trigonal ZrNb2Se4Te2 (P3m1); HSE06+D3(BJ); formation energy per atom: -0.93 eV per atom
orthorhombic TiCrSn2O8 (Immm); SCAN; net magnetization: 0.17 μB per atom